Computed values

DFT (r2SCAN) gives the (010) surface of CdZn2O3 (Cmc21) an ionization potential of 5.77 eV. DFT (r2SCAN) predicts that the (011) surface of KHg4Ga5Se6S6 (P1) has a surface energy of 0.36 J/m2. hybrid DFT (HSE06) predicts that ordered Sn0.5Ge0.5S2 (No. 50) has a theoretical least direct gap of 2.26 eV. hybrid DFT (HSE06) predicts that Pb15Zr16O48Te (No. 1) has a magnetic moment of 0.00 μB/atom. r²SCAN+rVV10 gives the (10-10) surface of Ge3Si (P3m1) (remark: may be polar) a surface energy of 1.20 J/m2. DFT (r2SCAN) gives RhAlF6 (No. 148) a bulk modulus of 55 GPa. r²SCAN+rVV10 gives Ba4Sb2Te (I-42d) a volume of 40.7 Å³/atom. DFT (r2SCAN) predicts that SnAg2BaS4 (No. 23) (elements: metals) has an energy of the cheapest swap of two unlike atoms of 1.19 eV.